DFT results

Task: estimate the transition-state theory on rev-vdW-DF2//r2SCAN+rVV10 result for the reaction MoF6 → MoF6* (between the inhibitors) at a full inhibitor layer of trimethoxy(propyl)silane (bound by Si(nPr)(OMe)3 → SiC5H13O2* + CH2O* + ½ H2; 2.0 per nm²) on bare Mo(110) slab (supercell area 1.54 nm², p_gas = 10 Pa) (remark: not checked against measurements; from a constrained structure, not a true saddle; the adsorbed precursor is ionized, so this holds only at about one per cell; the top may be a constrained point on the way into the layer; with estimated vibrations).
Answer: Arrhenius activation energy of the reaction from the adsorbed state (400 °C) 0.38 eV and log10 of the rate constant of the reaction from the adsorbed state in s⁻¹ (400 °C) 9.3

Q: What does rev-vdW-DF2//r2SCAN+rVV10 give for the reaction GaCl3 → GaCl2* + Cl* at a full inhibitor layer of aniline (bound by aniline + OH* → C6H6N* + H2O; 4.2 per nm²), less one molecule per cell, on amorphous HfO2 with 6.7 OH per nm² (1.19 nm² cell) (remark: not checked against measurements; in the adsorbed product the ligand only bridges to the surface; one patch of a glass that a learned potential made)?
A: The reaction energy (from the separated reactants to the adsorbed products) is -0.53 eV.

Task: estimate the r2SCAN+rVV10 result for H2O adsorbed on a full inhibitor layer of butanoic acid (bound by nPrCOOH → C4H7O2* + ½ H2; 6.3 per nm²) on bare Ru(0001) (1.57 nm² cell) (remark: this method missed its lab check on layers' densities and losses; includes a rearrangement of the surface).
Answer: molecular adsorption energy (negative if bound) -0.93 eV

Q: What does transition-state theory on optB88-vdW//r2SCAN+rVV10 give for the reaction Ru(EtCp)* + H2 → RuH* + EtCpH on Si(100)-(2×1), with one H on each dimer atom, carrying the product of Si-H* + Ru(EtCp)(dmpd) → Si-Ru(EtCp)* + Hdmpd (supercell area 1.18 nm², p_gas = 10 Pa) (remark: not checked against measurements; other bonds change too; the reference surface relaxed to a lower form; the saddle may be that of another motion)?
A: The log10 of the reverse rate constant in s⁻¹ (250 °C) is 4.6.